First-principles data

At the PBE level, trigonal BaSi2 in P-3m1 shows a DOS near EF (about ±0.2 eV) of 0.330 states/eV per atom and a mean magnitude of the group velocity on the Fermi surface of 5.466 10⁵ m/s.

According to PBEsol, rock-salt HfN (+2.4% biaxial strain in the (111) plane) has a DOS near EF (about ±0.2 eV) of 0.303 states/eV per atom, a mean magnitude of the group velocity on the Fermi surface of 10.73 10⁵ m/s and a half-trace of the in-plane stress tensor (compression negative) of 10.57 GPa.

According to SCAN, MnP-type PdSi in Pnma (+1.5% biaxial strain in the (001) plane) has a DOS near EF (about ±0.2 eV) of 0.273 states/eV per atom.

At the PBE level, Eu3FeO in Pm-3m (-1% biaxial strain in the (110) plane) (remark: doubtful) shows a DOS near EF (about ±0.2 eV) of 2.235 states/eV per atom and a spin polarisation of the electronic states near the Fermi level of 38.84 %.

At the LDA (VWN) level, S2Sn in P6_3/mmc (remark: doubtful) shows a DOS near EF (about ±0.2 eV) of 0.207 states/eV per atom.

At the PBE level, Al2GaGeMn2 in P4mm (+1.6% biaxial strain in the (001) plane, other dimensions held) shows a DOS near EF (about ±0.2 eV) of 0.328 states/eV per atom, a spin polarisation of the electronic states near the Fermi level of -12.32 %, a largest single-site spin moment (m_max) of 2.018 Bohr magnetons and a half-trace of the in-plane stress tensor (compression negative) of 3.966 GPa.

According to PBEsol, C2Hf5N3 in R-3m has a DOS near EF (about ±0.2 eV) of 0.220 states/eV per atom.

According to PBE, AgCoMg2 in P4/mmm (remark: doubtful) has a DOS near EF (about ±0.2 eV) of 0.562 states/eV per atom.

According to PBE, GePd3Pt3Si2 in P-62m has a DOS near EF (about ±0.2 eV) of 0.195 states/eV per atom.

At the PBE level, Ba2O6PbRu in P4/mmm (+2.4% uniaxial strain along [100]) (remark: doubtful) shows a DOS near EF (about ±0.2 eV) of 0.163 states/eV per atom and a spin polarisation of the electronic states near the Fermi level of -23.24 %.

At the WC level, Ti3AlB in Pm-3m (-1.2% uniaxial strain along [110]) shows a DOS near EF (about ±0.2 eV) of 0.612 states/eV per atom.

According to MS2, a sheet of TiSnSe2Te2 has a DOS near EF (about ±0.2 eV) of 0.193 states/eV per atom.